Calculated properties

| compound | space group | functional | remark | formation energy [eV/atom] |
|---|---|---|---|---|
| Sr3CaCd4P6 | Cm | PET-OMAD-S (machine-learned potential) | - | -0.7 |
| HfSnSSe3 | Pm | LDA | doubtful: it includes the strain energy of another functional's geometry | -0.8 |
| SnGe4S2Te3 | R3m | r2SCAN | - | -0.1 |
| Nb8V | I4/mmm | SevenNet-0 (machine-learned potential) | - | 0.0 |
| Au2ZnGeS4 | Pmn21 | PBEsol+D3 | doubtful: it includes the strain energy of another functional's geometry | -0.3 |
| Ta4AlSi | I422 | SOGGA | doubtful: it includes the strain energy of another functional's geometry | -0.4 |
| Ti4RuPd | P4/mmm | WC | doubtful: it includes the strain energy of another functional's geometry | -0.5 |
| Ge9C | R3m | r2SCAN | - | 0.3 |
| CsRb3Sc4S8 | R3m | r2SCAN+rVV10 | - | -2.1 |
| La3NiInS7 | P6_3 | HSE06 | not the ground state; doubtful: it includes the strain energy of another functional's geometry | -1.8 |
| Pd2AgZn6 | P-62m | r2SCAN | - | -0.2 |
| Ca2Ag | I4/mcm | r2SCAN | - | -0.2 |
| MgCo | Fd-3m | PBEsol | - | 0.0 |
| cesium hexafluoroplatinate(IV) | P-3m1 | PET-MAD-S 1.6 (machine-learned potential) | - | -2.4 |
| Zr2SSe3 | Pmn21 | rev-vdW-DF2 | doubtful: it includes the strain energy of another functional's geometry | -1.5 |
| Ti4MnAu3 | P4/mmm | r2SCAN+rVV10 | - | -0.4 |